Computed values

r2SCAN-D4/SMD//B3LYP-D4 gives Si–Ge bond cleavage in SiH2(GeH3)-GeH3 (SiGe cluster model) by HF with HCl in aqueous solution (3 further explicit waters, etchant at 1 mol/L, its parts already together, direct path with no adduct) (remark: this method missed its lab check) a Gibbs energy of the reactant complex relative to the separated reactants (25 °C) of 34.5 kJ/mol, a Gibbs energy of the transition state relative to the separated reactants (Si-F forms, Si-Ge breaks and 3 H transfers, 25 °C) of 116.6 kJ/mol and a Gibbs energy of the product complex relative to the separated reactants (25 °C) of -29.1 kJ/mol.

ωB97M-V/SMD//B3LYP-D4 predicts that the aqueous cleavage of the Si-N bond of Si(OH)2-NH in the ring Si(OH)2NH(SiH2NH)2 (a cluster model of silicon nitride) by F⁻ (3 further explicit waters, etchant at 1 mol/L, associative path) (remark: this method missed its lab check) has a Gibbs energy of the reactant complex relative to the separated reactants (25 °C) of 24.9 kJ/mol, a Gibbs energy of the first transition state relative to the separated reactants (Si-F forms, 25 °C) of 41.5 kJ/mol, a Gibbs energy of the first intermediate relative to the separated reactants (adduct, 25 °C) of 41.3 kJ/mol, a Gibbs energy of the second transition state relative to the separated reactants (H transfer, 25 °C) of 68.6 kJ/mol, a Gibbs energy of the second intermediate relative to the separated reactants (adduct, 25 °C) of 61.3 kJ/mol and a Gibbs energy of the product complex relative to the separated reactants (25 °C) of -9.4 kJ/mol.

ωB97M-V/C-PCM//B3LYP-D4 gives aqueous hydrolysis of the silicon–nitrogen bond by H2O in silicon nitride modeled as the Si(NH2)3-NHSiF3 cluster (3 further explicit waters, in pure water, associative path) (remark: this method missed its lab check) a Gibbs energy of the reactant complex relative to the separated reactants (25 °C) of 19.9 kJ/mol, a Gibbs energy of the first transition state relative to the separated reactants (Si-O forms, 25 °C) of 87.5 kJ/mol, a Gibbs energy of the first intermediate relative to the separated reactants (adduct, 25 °C) of 82.0 kJ/mol, a Gibbs energy of the second intermediate relative to the separated reactants (adduct, 25 °C) of 6.0 kJ/mol, a Gibbs energy of the third transition state relative to the separated reactants (Si-N breaks, 25 °C) of 84.0 kJ/mol and a Gibbs energy of the product complex relative to the separated reactants (25 °C) of -31.4 kJ/mol.

LC-ωPBE-D3(BJ)/SMD//B3LYP-D4 gives the cleavage by aqueous HF of the Si–N bond of Si(OH)2-NH in cyclic Si(OH)2NH(SiH2NH), a cluster model for silicon nitride (3 further explicit waters, etchant at 1 mol/L, direct path with no adduct) (remark: this method missed its lab check) a Gibbs energy of the reactant complex relative to the separated reactants (25 °C) of 6.7 kJ/mol, a Gibbs energy of the transition state relative to the separated reactants (Si-F forms and Si-N breaks, 25 °C) of 24.9 kJ/mol and a Gibbs energy of the product complex relative to the separated reactants (25 °C) of -102.0 kJ/mol.